Computed values

1. DyNi2Ge2 (I4/mmm): HSE12 density of states within about 0.2 eV of the Fermi level 0.389 states/eV per atom, spin polarisation near the Fermi level -7.04 %, largest spin moment on one atom 5.073 μB
2. GeTiSe3 (R-3), sheet, 1 layer: DFT-LDA net magnetic moment 0.02 μB per atom
3. Si2CGe (Pmm2): GFN1-xTB (tight binding) density of states within about 0.4 eV of the Fermi level 0.095 states/eV per atom
4. YSi (P21/m): hybrid DFT (HSE06) density of states within about 0.4 eV of the Fermi level 0.422 states/eV per atom, shear modulus (Hill average) 73.33 GPa, Young's modulus (Hill average) 174.9 GPa, Poisson's ratio (Hill average) 0.193, longitudinal speed of sound in a polycrystal 6.535 km/s, transverse speed of sound in a polycrystal 4.033 km/s
5. MgW4Ir5 (P4/mmm): PET-OMAD-S (machine-learned potential) volume 14.8 Å³ per atom
6. Ni3Ge (Pmmn), (001) slab, slab thickness = 8.6 Å: DFT (PBEsol) surface energy 1.74 J/m²
7. La2SnO (P4/nmm): DFT (r2SCAN) lattice constant a 4.774 Å, lattice constant c 9.358 Å, density 6.423 g/cm³, mean distance to the nearest neighbour 2.671 Å, shortest distance between two atoms 2.385 Å
8. CoPt2Cu (P4/mmm), (110) slab, slab thickness = 7.6 Å: DFT (r2SCAN) surface energy 2.09 J/m²
9. Mg15Bi (P-6m2), neutral N interstitial, 32-atom cell, Bi-rich: hybrid DFT (HSE06) (remark: doubtful: it includes the strain energy of another functional's geometry) formation energy -1.52 eV
10. Sn2PbCdS4 (P4/mmm): PET-MAD-S 1.6 (machine-learned potential) (remark: doubtful: the cell and its end members may not have kept one structure) energy of mixing from Sn3CdS4 and Pb3CdS4 in the Pm-3m structure 4.211 meV/atom
11. IrAgGe2 (Pmn21), (100) slab, slab thickness = 3.7 Å: optB88-vdW (remark: doubtful: it includes the strain energy of another functional's geometry) surface energy 1.02 J/m²
12. Pt2SnBi (P-6m2), (11-20) slab, slab thickness = 4.2 Å: r2SCAN+SOC surface energy 0.57 J/m²